Calculated properties

compound; space group; theory; result
KTl2CdCl5; Immm; r²SCAN+rVV10; "energy above the hull (EAH) 69 meV/atom; atomisation energy per atom 2.98 eV per atom; ρ_calc 4.45 g/cc; energy of formation including the spin-orbit interaction -1.440 eV per atom"
orthorhombic Rh3Ge2; Cmcm; DFT (r2SCAN); "free-carrier plasma frequency 3.31 eV; square root of the mean-square Fermi velocity 3.29 ×10⁵ m/s; bulk resistivity × electron mean free path 16.7 ×10⁻¹⁶ Ω m²; min. plasma freq. 2.35 eV; highest plasma frequency ωp in any direction 4.46 eV; product of bulk resistivity and mean free path (ρ0λ) along the optimal axis 9.85 ×10⁻¹⁶ Ω m²"
triclinic SrZr(PO4)2; P-1; DFT (r2SCAN); "11 component of the elastic stiffness tensor in Voigt notation 183 GPa; 12 component of the elastic stiffness tensor in Voigt notation 66.0 GPa; 13 component of the elastic stiffness tensor in Voigt notation 39.6 GPa; 22 component of the elastic stiffness tensor in Voigt notation 128 GPa; 23 component of the elastic stiffness tensor in Voigt notation 31.2 GPa; 33 component of the elastic stiffness tensor in Voigt notation 110 GPa"
monoclinic ordered ZrTe0.5Se1.5; C2/m; hybrid DFT (HSE06); calculated band gap Eg 0.37 eV
monoclinic Sc2MgHfAs4; P2/m; DFT (r2SCAN); average volume per atom 20.4 A^3/atom
trigonal CsUVCl6; P312; r²SCAN+U+rVV10; formation energy per atom -2.01 eV per atom
monoclinic Hf3SnO8; P2; DFT (r2SCAN); "Hf 5d PDOS per atom integrated over occupied states 1.6; VBM-referenced center of mass of the occupied Hf 5d partial DOS -2.97 eV; Sn 5s PDOS per atom integrated over occupied states 0.6; VBM-referenced center of mass of the occupied Sn 5s partial DOS -6.09 eV; Sn 5p PDOS per atom integrated over occupied states 0.9; VBM-referenced center of mass of the occupied Sn 5p partial DOS -3.70 eV"
tetragonal KFeAs; P4/nmm; r²SCAN+rVV10 shifted to the HSE06 gap; "calculated E_onset − Eg 0.05 eV; photon energy at which the direct absorption coefficient reaches 10 μm⁻¹ 2.01 eV; direct contribution to the absorption coefficient at 589 nm 15 per μm; ideal solar conversion efficiency of a 0.5 micron thick PV cell without phonon-assisted absorption 30.2 %"